Calculated properties

HSE06 run on tetragonal MgZn₂Al₂ [I4/mmm, no. 139] finished: density of states within about 0.2 eV of the Fermi level = 0.227 states/eV per atom
N12 run on orthorhombic Sc₃Se₂S [Immm, no. 71] finished: density of states within about 0.2 eV of the Fermi level = 0.568 states/eV per atom
r2SCAN run on orthorhombic HfZrCuSi₄(001) surface [Cmcm, no. 63], film thickness 9.1 Å finished: density of states within about 0.2 eV of the Fermi level = 0.424 states/eV per atom
HSE06 run on tetragonal La₂ZnIn [P4/mmm, no. 123] finished: density of states within about 0.2 eV of the Fermi level = 0.626 states/eV per atom, mean Fermi velocity = 3.575 10⁵ m/s